We ran r2SCAN+rVV10 on a Cl atom (bonded to 3 W of the surface; one of 2 alike) of reacted MoOCl4 (split into Cl2Mo (on W), O (on W) and 2 × Cl (on W)) on clean W(110) (at a coverage of 0.88/nm²) (remark: other products may be lower) and found that its shortest Cl–W bond length to the surface is 2.47 Å, its d_max(Cl–W_surf) is 2.61 Å and its z − z(top heavy atom of the adsorbate-free surface) is 1.9 Å.